Computed values

HSE06 ΔSCF on r²SCAN+rVV10 geometries gives a surface Hf atom (bonded to 7 O; 1.8 Å below the adsorbate-free surface's top heavy atom) beside intact adsorbed NbCl5 on hydroxylated (1̄11) surface of monoclinic HfO₂ with 2.3 terminal and 2.3 bridging OH groups per nm² (at a coverage of 0.76/nm²) (remark: its lab check passed, but had no case like this; its calibration, in a metal, may not carry over; a bond of the surface opens; less sure for a transition metal in a compound) a core-level Hf 4f7/2 binding energy (from the vacuum level of the adsorbate-free surface, calibrated to one measured line) of 21.49 eV.